DFT results

compound & system & method & remark & bond length d(Ta-H) [Å] & minimum bond distance r$_{min}$(Ta–N) [Å] & largest bonded Ta–N distance [Å] & Ta–B bond length to the adsorbate [Å] \\
\hline
distorted, bare (100) slab of cubic TaN & surface Ta atom (bonded to H and 5 N, and to B of the adsorbate; 0.6 Å below the adsorbate-free surface's top heavy atom; one of 2 alike) beside reacted B2H6 (rearranged), at a coverage of 0.65/nm² & r²SCAN+rVV10 & the thin slab distorts; the surface is metastable, as it has a lower form; other products may be lower & 2.00 & 2.22 & 2.35 & 2.58 \\